Computed values

YZrZn2 (P4/mmm) was studied in GGA-PBEsol, where its N(E) within ~0.4 eV of E<sub>F</sub> equals 0.782 states/eV per atom.
Within rVV10+U, Mg<sub>4</sub>Ca<sub>2</sub>Eu<sub>3</sub>Ba<sub>3</sub> (I4/mmm, #139) (remark: not the ground state) is found to have a N(E) within ~0.4 eV of E<sub>F</sub> of 1.086 states/eV per atom, a spin polarization ratio near the Fermi energy of 4.26 % and a maximum local spin moment of 6.767 μB.
Within vdW-DF2, Rh<sub>5</sub>Ru (P2/m, #10) is found to have a N(E) within ~0.4 eV of E<sub>F</sub> of 1.543 states/eV per atom.
Within rev-vdW-DF2, ordered GeS<sub>0.5</sub>Se<sub>1.5</sub> (P-1, #2) is found to have a N(E) within ~0.4 eV of E<sub>F</sub> of 0.386 states/eV per atom.